Calculated properties

| Compound | Symmetry | Functional | Result |
|---|---|---|---|
| Cd₃Sn₃Bi₂AsSb₃ | Cm, #8 | r2SCAN | mean distance from As to its 4 nearest neighbours 2.586 Å; mean distance from Bi to its 4 nearest neighbours 2.841 Å |
| MgGeAsP | I2₁2₁2₁, #24 | r2SCAN | mean distance from As to its 4 nearest neighbours 2.511 Å |
| RaBe₂AsP | Cmcm, #63 | HSE06 | mean distance from As to its 4 nearest neighbours 2.352 Å |
| ordered Ga₀.₆₂₅Al₀.₃₇₅Sb₀.₂₅As₀.₇₅ | Amm2, #38 | HSE06 | mean distance from As to its 4 nearest neighbours 2.478 Å |
| Cd2Si2PSbAs2 | C2 | HSE06 | mean distance from As to its 4 nearest neighbours 2.525 Å; mean distance from Sb to its 4 nearest neighbours 2.675 Å |
| In₅N₂PAs₂ | Cm, #8 | r2SCAN | mean distance from As to its 4 nearest neighbours 2.602 Å |